* In on Hf's site near the interface of amorphous HfO2 on amorphous InGa3Zn2O8, 1.8 Å into the amorphous HfO2 from interface 1, at a site bonded to 6 O: HISS (remark: one site in one model; a metastable level in HSE06; the same calculation in HSE06 missed its lab check) 0/-1 CTL referenced to the VBM of amorphous InGa₃Zn₂O₈ 2.03 eV
* interstitial O near the interface of amorphous Al2O3 on amorphous InGa3Zn2O8, 0.2 Å into the amorphous InGa3Zn2O8 from interface 1, bonded to 1 O at charge +2, bonded to 2 Ga + 2 Zn at charge -2: HISS (remark: one site in one model; includes a wider rearrangement of the stack; the same calculation in HSE06 missed its lab check) +2/+1 CTL referenced to the VBM of amorphous InGa₃Zn₂O₈ 1.65 eV